Simulation summary

We ran GGA-PBEsol on Ti3NbFe2 (P4/mmm) (remark: without LO-TO splitting) and found that its highest zone-center phonon is 347 cm-1.
When Ti2WCo3Ge3 (Amm2) is calculated with MACE-MPA-0 (machine-learned potential) (remark: without LO-TO splitting), the highest zone-center phonon is 301 cm-1.
We ran MACE-MPA-0 (machine-learned potential) on ZrV4Ru5 (P4/mmm) (remark: without LO-TO splitting) and found that its highest zone-center phonon is 259 cm-1.
We ran rVV10 on TiNiSnS3 (P21/m) (remark: without LO-TO splitting) and found that its highest zone-center phonon is 346 cm-1.